Formula  Symmetry  Theory  Result
HfTiTaNb  P4mm  r2SCAN  states at the Fermi level per eV per atom of its element (Hf 5d) 0.92; states at the Fermi level per eV per atom of its element (Ti 3d) 1.02; states at the Fermi level per eV per atom of its element (Ta 5d) 1.02; states at the Fermi level per eV per atom of its element (Nb 4d) 0.83
SrMg<sub>4</sub>Sn<sub>3</sub>  No. 123  r2SCAN  states at the Fermi level per eV per atom of its element (Sr 4d) 0.12; states at the Fermi level per eV per atom of its element (Sn 5s) 0.012; states at the Fermi level per eV per atom of its element (Sn 5p) 0.17
MnCoB<sub>2</sub>  No. 38  r2SCAN  states at the Fermi level per eV per atom of its element (Mn 3d) 0.53; states at the Fermi level per eV per atom of its element (Co 3d) 0.72; states at the Fermi level per eV per atom of its element (B 2p) 0.14
Ba2Au3Ga5  Ibam  r2SCAN  states at the Fermi level per eV per atom of its element (Ba 5d) 0.55; states at the Fermi level per eV per atom of its element (Au 5d) 0.10; states at the Fermi level per eV per atom of its element (Ga 4s) 0.051; states at the Fermi level per eV per atom of its element (Ga 4p) 0.48
Nb<sub>5</sub>W<sub>4</sub>Rh  No. 123  r2SCAN  states at the Fermi level per eV per atom of its element (Nb 4d) 0.44; states at the Fermi level per eV per atom of its element (W 5d) 0.49; states at the Fermi level per eV per atom of its element (Rh 4d) 0.58
Ti<sub>3</sub>Co<sub>2</sub>Sn<sub>3</sub>  No. 189  r2SCAN  states at the Fermi level per eV per atom of its element (Ti 3d) 0.97; states at the Fermi level per eV per atom of its element (Co 3d) 0.65; states at the Fermi level per eV per atom of its element (Sn 5s) 0.032; states at the Fermi level per eV per atom of its element (Sn 5p) 0.21
Tl<sub>3</sub>BiSn<sub>2</sub>Te<sub>6</sub>  No. 12  r2SCAN+rVV10  states at the Fermi level per eV per atom of its element (Tl 6s) 0.14; states at the Fermi level per eV per atom of its element (Tl 6p) 0.17; states at the Fermi level per eV per atom of its element (Bi 6s) 0.017; states at the Fermi level per eV per atom of its element (Bi 6p) 0.10; states at the Fermi level per eV per atom of its element (Sn 5s) 0.53; states at the Fermi level per eV per atom of its element (Sn 5p) 0.074
Sn<sub>6</sub>AsTe<sub>3</sub>S<sub>2</sub>  No. 12  r2SCAN+rVV10  states at the Fermi level per eV per atom of its element (S 3p) 0.19